Computed values

| Formula | Space group | Case | Theory | Remark | Result |
|---|---|---|---|---|---|
| sulvanite-type Cu3TaS4 | P-43m | nitrogen-on-sulfur substitution | r²SCAN with HSE06 band edges | further charges may be stable | N_unpaired (q = 0) 1; N_unpaired (q = -1) 0.00 |
| monoclinic CaGeSiO5 | C2/c | vacant silicon site | r²SCAN with HSE06 band edges | - | N_unpaired (q = +3) 1; N_unpaired (q = +2) 0.00; N_unpaired (q = +1) 1; N_unpaired (q = -1) 1; N_unpaired (q = -2) 0.00; N_unpaired (q = -3) 1 |
| orthorhombic MgSe2O5 | Pbcn | oxygen self-interstitial | r²SCAN with HSE06 band edges | further charges may be stable | N_unpaired (q = 0) 0.00; N_unpaired (q = -1) 1; N_unpaired (q = -2) 0.00 |
| cubic perovskite CsCaF3 | - | fluorine self-interstitial | r²SCAN with HSE06 band edges | - | N_unpaired (q = 0) 1; N_unpaired (q = -1) 0.00 |
| NaY(PO4)F | C2/m | interstitial O | r²SCAN with HSE06 band edges | further charges may be stable | N_unpaired (q = +2) 0.00; N_unpaired (q = +1) 1; N_unpaired (q = 0) 0.00; N_unpaired (q = -2) 0.00 |
| CaGaO(BO3) | Ccc2 | Si on Ga's site | r²SCAN with HSE06 band edges | - | N_unpaired (q = +1) 0.00; N_unpaired (q = 0) 1; N_unpaired (q = -1) 0.00 |
| orthorhombic CsHoZnTe3 | Cmcm | manganese-on-zinc substitution | r²SCAN+rVV10 with HSE06 band edges | Its formation energy is below zero at every Fermi level, so either the crystal takes up this defect in bulk, or a competing phase that would limit it isn't listed | N_unpaired (q = 0) 5; N_unpaired (q = -1) 4 |
| rhombohedral GaAl3O6 | R-3 | vacant aluminum site, Wyck. 6c, x/a = 0, y/b = 0, z/c = 0.43 | r²SCAN with HSE06 band edges | - | N_unpaired (q = -2) 1; N_unpaired (q = -3) 0.00 |
| rhombohedral Y3IrO6 | R-3 | yttrium self-interstitial | r²SCAN with HSE06 band edges | - | N_unpaired (q = +3) 0.00; N_unpaired (q = +2) 1; N_unpaired (q = +1) 0.00; N_unpaired (q = 0) 1; N_unpaired (q = -1) 0.00 |
| RbPt2S3 | R-3m | As on S's site | r²SCAN with HSE06 band edges | - | N_unpaired (q = +1) 0.00; N_unpaired (q = 0) 1; N_unpaired (q = -1) 0.00 |
| MgTa2Ir3Sb3 | Cc | Ir vacancy, site 4a at 0.36 0.41 0.11 | r²SCAN with HSE06 band edges | - | N_unpaired (q = +1) 0.00; N_unpaired (q = 0) 1 |
| O'-form P2O5 | - | nitrogen-on-oxygen substitution, Wyck. 4c, x/a = 0.23, y/b = 0.25, z/c = 0.01 | r²SCAN+rVV10 with HSE06 band edges | further charges may be stable | N_unpaired (q = 0) 1; N_unpaired (q = -1) 0.00 |
| tetragonal BaAg2O2 | I4_1/amd | vacant oxygen site | r²SCAN with HSE06 band edges | - | N_unpaired (q = +2) 0.00; N_unpaired (q = +1) 1; N_unpaired (q = 0) 0.00; N_unpaired (q = -2) 0.00 |
| monoclinic Cs2Ac2ZrSe6 | C2/m | chromium-on-zirconium substitution | r²SCAN+rVV10 with HSE06 band edges | - | N_unpaired (q = +2) 2; N_unpaired (q = +1) 3; N_unpaired (q = -1) 3; N_unpaired (q = -2) 4 |
| Sr3In2P4 | Pnnm | P vacancy, site 4g at 0.24 0.57 0 | r²SCAN+rVV10 with HSE06 band edges | - | N_unpaired (q = +1) 0.00; N_unpaired (q = 0) 1; N_unpaired (q = -1) 0.00 |
| paralstonite BaCa(CO3)2 | - | nitrogen-on-oxygen substitution, Wyckoff site 6g, x = 0.19, y = 0.51, z = 0.64 | r²SCAN with HSE06 band edges | further charges may be stable | N_unpaired (q = 0) 1; N_unpaired (q = -1) 0.00 |